CsClF₆ in R3̄, rhombohedral by TASK (remark: doubtful) → electron effective mass 5.02 m0
WPdPt in Cmcm, orthorhombic by EAM (force field) → volume per atom 16.2 A^3/atom
In2AlP2As in P3m1, -3% biaxial strain in the (0001) plane by M06 → calculated direct band gap 2.217 eV
Cs2NaTlF6 in Fm-3m by HSE06 hybrid DFT → calculated direct band gap 5.699 eV
LiCdSBr in P3m1, trigonal by DFT (PBEsol) → static dielectric constant 7.0
ordered LaAs₀.₅Sb₀.₅ in P4/mmm, tetragonal by r2SCAN meta-GGA → lowest Γ-point phonon frequency excluding acoustic modes (imaginary reported as negative) 66.19 cm⁻¹
ordered Ge₀.₈₇₅Si₀.₁₂₅ in P4̄3m, cubic by DFT (PBEsol) → E_form 0.00 eV per atom
Y₂Sc₃In₂N₇ in R3m, rhombohedral, -3% biaxial strain in the (0001) plane by r2SCAN+D3(BJ) → volume per atom 12.0 A^3/atom
SrPdTe in F4̄3m, cubic by r2SCAN meta-GGA (remark: without LO-TO splitting) → highest optical phonon frequency at Γ 143 cm⁻¹
CoPtH₆ in R3̄, rhombohedral by r2SCAN meta-GGA → density 7.578 g/cm^3, mean nearest-neighbour distance 1.648 Å, unit-cell parameter a 4.247 Å, cell length c 10.94 Å, mean distance between the cobalt site and the 6 closest atoms 1.646 Å
Zn₂ScPd₃ in P4/mmm, tetragonal by BEEF-vdW → lowest Γ-point phonon frequency excluding acoustic modes (imaginary reported as negative) 77.40 cm⁻¹
SrLaO4 in Cm by HSEsol (remark: without LO-TO splitting) → highest optical phonon frequency at Γ 1191 cm⁻¹
HgZnSTe in I2₁2₁2₁, orthorhombic by DD-r2SCANH → calculated direct band gap 1.258 eV
ordered Cs₀.₄Li₀.₆I in C2/m, monoclinic, at 6 GPa by DFT (PBEsol) → calculated band-gap energy 3.31 eV
NbN₂F₄ in P1̄, triclinic by rVV10 → B_0 17 GPa
WSi₃C₄ in Amm2, orthorhombic by MACE-MPA-0 (machine-learned potential) → Voigt–Reuss–Hill shear modulus 99.61 GPa, polycrystalline Young's modulus (Hill) 255.8 GPa, Poisson's ratio (Hill) 0.284, polycrystalline longitudinal elastic wave velocity v_l 7.517 km/s, polycrystalline transverse sound velocity 4.130 km/s, Debye temperature (elastic) 612.0 K
Be2Mg2STe3 in P-4m2 by DD-RSH-CAM → calculated direct band gap 3.067 eV
HfTa₂N in P4/nmm, tetragonal, at 2 GPa by r2SCAN meta-GGA → lowest Γ-point phonon frequency excluding acoustic modes (imaginary reported as negative) 75.06 cm⁻¹
Ti₄WPd₃ in P4/mmm, tetragonal by r2SCAN-L → volume per atom 15.9 A^3/atom
Co5Al4Ge in P4/mmm by r2SCAN+SOC → net magnetization 0.16 Bohr magnetons per atom
NbPt₂ in Immm, orthorhombic, +1% uniaxial strain along [010] by r2SCAN meta-GGA (remark: without LO-TO splitting) → highest optical phonon frequency at Γ 191 cm⁻¹
MgBi₂F₈ in C2/m, monoclinic by r2SCAN meta-GGA (remark: without LO-TO splitting) → highest optical phonon frequency at Γ 530 cm⁻¹
Sn₇C in Pmm2, orthorhombic by DFT (PBEsol) → volume per atom 29.1 A^3/atom
TiAuZn₄ in P6/mmm, hexagonal, on the lattice of ZrAuZn4 by DFT-LDA → calculated band-gap energy 0.00 eV